First-principles data

## substitutional S at a top-layer Si site of the Si/Ti-terminated Ti$_{5}$Si$_{3}$(0001) surface
rev-vdW-DF2 results
remark: this method missed its lab check on pure metals; reference state: not fully relaxed
segregation energy (from the like site 5.1 Å deep, negative if this site is favored): -1.37 eV

## one Sb atom replacing one Al atom 2.9 Å under the Al-terminated (100) face of NiAl
BEEF-vdW on rescaled rev-vdW-DF2 geometries results
remark: the same calculation in rev-vdW-DF2 missed its lab check on pure metals
segregation energy (from the like site 5.7 Å deep, negative if this site is favored): -0.06 eV

## SiC [P6$_{3}$mc], Li occupying an interstitial site at a (4,1) stacking fault lying in the (0001) plane, 4H polytype, Zhdanov notation read towards the Si face, charge state +1
PBEsol on rescaled r2SCAN geometries (VASP) results
remark: not checked against measurements; uncertain by about 0.005 eV from the potential step across the fault
segregation energy (on the lowest site near the fault's middle, negative if bound, from the side of the polar fault on which the guest's energy is lower): 0.009 eV

## CdSe [P6$_{3}$mc], (0001) intrinsic stacking fault of type I2 with an Cu interstitial, in the q = +1 charge state
PBEsol on rescaled r2SCAN geometries (VASP) results
remark: not checked against measurements; uncertain by about 0.01 eV from the potential step across the fault
segregation energy (on the lowest site in the fault, negative if bound, from the side of the polar fault on which the guest's energy is lower): 0.000 eV